Computed values

According to PBEsol on rescaled r2SCAN geometries, vacancy-trapped carbon in Rh (Fm-3m) (C coordinated by 5 Rh) (remark: not checked against measurements) has a binding energy of interstitial C to the vacancy (positive if they attract, without zero-point energy) of 0.56 eV and a binding energy of interstitial C to the vacancy (positive if they attract, with zero-point energy from r2SCAN) of 0.56 eV.
At the PBEsol on rescaled r2SCAN geometries level, one C atom captured by the Co monovacancy in CoAl (Pm-3m) (C with 1 Co and 4 Al neighbors) (remark: not checked against measurements; run without spin, though r2SCAN would give the crystal moments) shows a binding energy of interstitial C to the vacancy (positive if they attract, without zero-point energy) of 0.33 eV and a binding energy of interstitial C to the vacancy (positive if they attract, with zero-point energy from r2SCAN) of 0.37 eV.
At the RPBE on rescaled r2SCAN geometries level, one C atom captured by the Al monovacancy in Al3Sc (Pm-3m) (C with 3 Al and 2 Sc neighbors) (remark: not checked against measurements) shows a binding energy of interstitial C to the vacancy (positive if they attract, without zero-point energy) of 0.11 eV and a binding energy of interstitial C to the vacancy (positive if they attract, with zero-point energy from r2SCAN) of 0.11 eV.
At the r2SCAN+rVV10 on rescaled r2SCAN geometries level, C trapped at a vacancy of Ti in TiAl (P4/mmm) (C next to 2 Al and 3 Ti) (remark: not checked against measurements; run without spin, though r2SCAN would give the crystal moments; a site further from the vacancy may bind it more) shows a binding energy of interstitial C to the vacancy (positive if they attract, without zero-point energy) of -0.38 eV and a binding energy of interstitial C to the vacancy (positive if they attract, with zero-point energy from r2SCAN) of -0.37 eV.